NaFe2BiO6 (R3), spin polarization neglected; DFT-HSE06; calculated band gap 0.00 eV
PbZrN2 (R-3m); r2SCAN+rVV10; calculated band gap 0.31 eV